When the CsBr (110)/InP (110) interface is calculated with r2SCAN+rVV10, the work of separation is 0.38 J/m², the shortest distance across is 3.25 Å and the interface dipole is -1.67 eV.
We ran r2SCAN+rVV10 on P63/mmc V2AlC(0001) on I4/mmm NbGa3(101) and found that its work of separation is 4.40 J/m², its shortest distance across is 2.43 Å and its contact potential is 0.33 eV.